α-cristobalite SiO₂ (101) with silanol number α_OH = 4.9 nm⁻² (single silanols), C atom (in C4H9AlO; bonded to 3 H and C; one of 2 alike) of the adsorbed product of the step O-AlMe(OiPr)* + H → O-Al(OiPr)(CH2)* + H2 (earlier: AlMe2(OiPr) monomer binds at O-H and loses Me as CH4), adsorbate coverage of 0.61 per nm² | r2SCAN ΔSCF on r2SCAN+rVV10 geometries (remark: not checked against measurements; the product may have lower forms) | C 1s binding energy shift relative to C bonded to 3 H and C in gas-phase AlMe2(OiPr): -0.40 eV | initial-state part of the C 1s shift (relative to C bonded to 3 H and C in gaseous AlMe2(OiPr)): 0.29 eV | final-state (screening) part of the C 1s shift (relative to C bonded to 3 H and C in gaseous AlMe2(OiPr)): -0.69 eV